DFT results

Calculations on the (100) surface of MoAs2 (C2/m) (3.9 Å film) with PET-OMAD-S (machine-learned potential) yield a specific surface energy of 1.3 J/m². With PET-OMAD-S+D3(BJ) (machine-learned potential), we obtain for a 2D sheet of monoclinic ordered W0.5Mo0.5Se2 (C2/m) (N = 2 layers) an energy of cleavage of 0.9 J/m².